beta-gallium(III) oxide (C2/m), substitutional Zn impurity at the Ga site next to a substitutional Fe impurity at the Ga site, charge -1, spin 5/2, on the Ga site with 4 O at a mean 1.84 Å and the Ga site with 6 O at a mean 2.00 Å, about C1 symmetry, nucleus: Fe with 6 O at 1.88 to 2.17 Å, part of the defect and with the most spin by HSE06 hybrid DFT (remark: transition-metal guests' couplings missed their lab check; the orbital term is left out, and may be large) → principal value of A(⁵⁷Fe) closest to zero -19.9 MHz, ⁵⁷Fe principal HFCC (middle of the three by magnitude) -20.1 MHz, ⁵⁷Fe hyperfine A-tensor principal value (largest in magnitude) -20.2 MHz, core contribution to A_iso(⁵⁷Fe) -29.7 MHz